a Si dangling bond (backed by one Ge, one O and one Si) with added H near the interface of HfO2/SiO2 on Si0.75Ge0.25(001) strained to Si, 0.6 Å into the Si0.75Ge0.25 from interface 1, the upper (001) face of Si0.75Ge0.25 against SiO2 | r2SCAN (remark: one site in one model; shallow levels aren't counted; a lower structure may be missing) | defect charge q stable over the whole Si0.75Ge0.25 bandgap: 0.00 e
regular Si-Si bond site in the near-interface region of SiO2 on (001)-oriented Si0.75Ge0.25 pseudomorphically strained to Si, at a depth of 1.6 Å in the Si0.75Ge0.25 from interface 1, with 1 O + 3 Si as nearest neighbors | HISS (remark: one site in one model; shallow levels aren't counted) | defect charge q stable over the whole Si0.75Ge0.25 bandgap: 0.00 e